crystal, space group, system, method, remark, result
rhombohedral InGa2BAs4, R3m, -, DFT-PBEsol, -, volume per atom 22 A^3/atom
cubic LaFeF6(001) slab, Fm-3m, 8.5 Å thick, DFT-PBEsol, -, electron affinity (EA) 6.0 eV
orthorhombic TiTaW4, Cmmm, "Sc-on-Ti substitution, 1 out of 6", HSE03, -, density of states within about 0.4 eV of the Fermi energy 0.649 states/eV per atom
orthorhombic Mg4BeZnS4Se2, Amm2, -, DFT-r2SCAN, doubtful: it includes the strain energy of another functional's geometry, ΔEf -1.2 eV atom⁻¹
tetragonal Nb4NiP(101) slab, P4/mcc, 3.8 Å thick, DFT-HSE06, -, computed bandgap energy 0.0 eV
Mg2ZnCd2HgTe6, Cm, -, DFT-r2SCAN, -, volume per atom 34 A^3/atom
CdZn3S4, Cm, "(010) surface, 3.9 Å film", DFT (LDA), -, E_vac − E_VBM 6.4 eV
monoclinic RbAuSeS2(100) slab, C2/c, 12.1 Å thick, DFT (LDA), -, electron affinity (EA) 3.4 eV
hexagonal close-packed aluminium, -, -, DFT (LDA), -, density of states within about 0.4 eV of the Fermi energy 0.422 states/eV per atom
TlCr5S8, C2/m, "neutral Cr vacancy (site 2 of 3), 28-atom cell, from the pure elements", DFT-r2SCAN, not the ground state, formation enthalpy 4.2 eV
rhombohedral Sc15TaPt4Pd8Zn4, R3m, -, DFT-r2SCAN, -, density of states within about 0.4 eV of the Fermi energy 0.681 states/eV per atom
trigonal Ge3N4 (trigermanium tetranitride), P31c, "Cu-on-Ge substitution (site 2 of 2), 1 out of 12", PBEsol+DMFT, -, long-time d-shell moment in the paramagnet (maximum over sites) 0.047 Bohr magnetons; maximum equal-time d-shell moment 0.462 Bohr magnetons
trigonal Hf2PtS6, P-3m1, "I-on-S substitution (site 3 of 3), 1 out of 24", optPBE-vdW, doubtful, total magnetic moment per cell 0.136 Bohr magnetons; max. atomic spin moment ms 0.025 Bohr magnetons
monoclinic Ca2LaSbO6(001) slab, P21/c, 8.2 Å thick, DFT-HSE06, "doubtful: the cells may differ in a second way, such as a distortion that only some of them made, so their differences needn't come from the stated change", computed direct band gap 4.516 eV
tetragonal MgNi4As2, P42/mnm, -, v2-sregTM, -, density of states within about 0.4 eV of the Fermi energy 0.624 states/eV per atom
orthorhombic Ce2Ru2Al, Cmce, -, r²SCAN+SOC, doubtful: it includes the strain energy of another functional's geometry, ΔEf -0.5 eV atom⁻¹
rhombohedral Ga7AlP4As4, R3m, "neutral As vacancy (site 1 of 4), supercell of 48 atoms", DFT-HSE06, -, computed energy gap between occupied and unoccupied states 0.000 eV
monoclinic HfTiN(001) slab, C2/m, 19.4 Å thick, MS-B86bl, -, density of states within about 0.2 eV of the Fermi energy 0.756 states/eV per atom
tetragonal AgIn4(100) slab, I4/m, 6.9 Å thick, DFT-r2SCAN, -, work function Φ 4.2 eV
trigonal Al4P3As, P3m1, -, DFT-HSE06, -, computed direct band gap 2.897 eV
TiPt4Se10, P-3m1, "neutral Pt vacancy (site 1 of 2), 45-atom cell, from the pure elements", DFT-r2SCAN, doubtful: it includes the strain energy of another functional's geometry, formation enthalpy 3.4 eV
monoclinic GeTe2 (germanium ditelluride), C2/c, "(001) surface plane, 14.4 Å thick", AM05, -, E_vac − E_VBM 5.2 eV
NbW3Se7Te, P3m1, "I substituting for Se (site 4 of 7), 1 in 21", rVV10, -, ΔE_sub 0.0 eV
tetragonal EuFe2Si2, I4/mmm, "Ru-on-Fe substitution, 1 out of 10", HSEsol, -, density of states within about 0.4 eV of the Fermi energy 0.408 states/eV per atom; spin polarization ratio near the Fermi energy 34.50 %; total magnetic moment per cell 56.68 Bohr magnetons; max. atomic spin moment ms 6.853 Bohr magnetons